surface reaction MoO(OH)Br2_ads + H_ads → MoOBr2_ads + H2O_ads on Si-terminated tetragonal MoSi2(112)
functional: RPBE//rev-vdW-DF2
remark: the surface itself rearranges; only an estimate, as no saddle converged; further bonds break past the saddle
barrier height from the separately adsorbed reactants: 0.96 eV

gaseous Ta(SH)5, name: pentakis(sulfanyl)tantalum
functional: ωB97M-V without VV10//ωB97X-D3(BJ)
molecular dipole moment: 1.93 D

oxygen interstitial close to the amorphous Al2O3/amorphous InGa3Zn2O8 interface, 1.6 Å from interface 2 in a-InGa3Zn2O8, bonded to 1 O for q = +2 and to 2 Ga + 1 Zn for q = -2
functional: HISS
remark: one site in one model; includes a wider rearrangement of the stack; the same calculation in HSE06 missed its lab check
(0/-2) charge transition level above the VBM of amorphous InGa3Zn2O8: 2.32 eV

bare Mo(110) surface, reaction HfCl4 → HfCl3* + Cl*, surface cell area 1.12 nm²
functional: RPBE//r2SCAN+rVV10
remark: not checked against measurements; the product is barely a minimum
reaction energy with the products still adsorbed, referenced to the separated reactants: -0.92 eV

a-GaZnO (Ga:Zn = 1:2), Zn atom (bonded to 4 O at 1.89 to 2.09 Å), sample 2, generated by quenching, no defect introduced
functional: HSE06 on r2SCAN geometries
remark: such values missed their lab check; a learned potential made the glass
electric quadrupole interaction constant C_Q(⁶⁷Zn): -26.7 MHz

GaN, As substitutional on Ga, zero net charge
functional: r²SCAN
distance of the arsenic atom from its nominal lattice position: 0.03 Å

Si3N4, primary knock-on nitrogen atom, β-Si3N4 structure, on a threefold axis, bonded to 3 Si, 182-atom cell at 0 K, kicked along [-0.73 0.22 0.51 1], 40° from pointing at a bonded neighbour, on a line that passes 0.4 Å from the Si atom 4.3 Å ahead, one trajectory after a recoil of 15.7 eV
functional: r2SCAN molecular dynamics
ΔE_pot at 25.98 fs (relative to the pristine crystal): 11.67 eV
ΔE_pot at 40.13 fs (relative to the pristine crystal): 12.92 eV
ΔE_pot at 59.14 fs (relative to the pristine crystal): 12.90 eV
ΔE_pot at 88.28 fs (relative to the pristine crystal): 11.74 eV
ΔE_pot at 129.88 fs (relative to the pristine crystal): 10.61 eV
ΔE_pot at 196.11 fs (relative to the pristine crystal): 10.01 eV

wurtzite GaN(0001) film sandwiched between two Ir(111) electrodes under short-circuit boundary conditions, 8 cation layers, fcc iridium pseudomorphic to the film, single ferroelectric domain, abrupt junctions
functional: PBEsol with a finer k-mesh on r2SCAN+rVV10 geometries
remark: the same calculation in HSE06 missed its lab check; in GaN, electron barriers came out too high and hole barriers too low
n-type SBH (polarization away from the interface): 0.80 eV
electron barrier height for polarization directed toward the interface: 1.34 eV
hole Schottky barrier height with polarization pointing away from the interface: 1.10 eV
hole barrier height for polarization directed toward the interface: 0.57 eV